Calculated properties

With r2SCAN on PBEsol geometries, we obtain for Ta54Ti36N10 with an amorphous structure (melt-quenched) (remark: a learned potential made the glass) a rough Ta-derived fraction of the atom-projected DOS at the Fermi level of 57 %, a rough Ti-derived fraction of the atom-projected DOS at the Fermi level of 42 % and a rough N-derived fraction of the atom-projected DOS at the Fermi level of 0.0 %.

With PBEsol on HSE06 geometries, we obtain for Os on Ti's site in rutile TiO2 [P42/mnm] (charge 0, spin 1, about D2h symmetry) a total spin-up minus spin-down population of the O atoms of 0.62 electrons, a total spin-up minus spin-down population of the Os atoms of 1.22 electrons and a total spin-up minus spin-down population of the Ti atoms of 0.17 electrons.